Calculated properties

Compound	Case	Functional	Remark	Result
Cl-transfer step from adsorbed BH2Cl to the Mo(321) surface, BH2Cl* → BH2* + Cl*	-	optB88-vdW//rev-vdW-DF2	not checked against measurements	reaction energy (each species adsorbed separately) -1.52 eV
bare Ru(0001)	reaction Hf(OiPr)4 → C12H27HfO4* + H* (by C-H scission; Hf(OiPr)4 = tetraisopropoxohafnium) at a full inhibitor layer of aniline (bound by aniline → C6H6N* + ½ H2; 1.9 per nm²), 1.57 nm² cell	rev-vdW-DF2//r2SCAN+rVV10	not checked against measurements	reaction energy (from the separated reactants to the adsorbed products) -1.15 eV
hydroxylated α-cristobalite SiO2(101) (single silanols, 4.9 OH/nm²)	reaction O-SiH2(NEt2)* + NH2 → O-SiH(NEt2)* + NH3 (hydrogen abstraction by a radical; following O-H* + SiH2(NEt2)2 → O-SiH2(NEt2)* + HNEt2; the grafted Si is bonded to one O of the surface), cell area 1.63 nm²	r2SCAN+rVV10	not checked against measurements	reaction energy (from the separated reactants to the separated products) -0.75 eV; reaction energy (from the separated reactants to the adsorbed products, before desorption) -1.31 eV; desorption energy of the gaseous product 0.56 eV
the reaction CN* → C* + N* on W(110)	-	RPBE//rev-vdW-DF2	not checked against measurements	reaction energy (each species adsorbed separately) -0.54 eV
H-transfer step from adsorbed CCOH to the Rh(211) surface, CCOH* → CCO* + H*	-	r2SCAN+rVV10//rev-vdW-DF2	not checked against measurements; the slab's lower magnetic state isn't used	reaction energy (each species adsorbed separately) -0.17 eV